DFT results

* LaAg2Si2 [I4/mmm], (101) surface, ending in half a plane of La over Ag: r²SCAN scalar surface stress ½ Tr f (positive if tensile) 0.7 N/m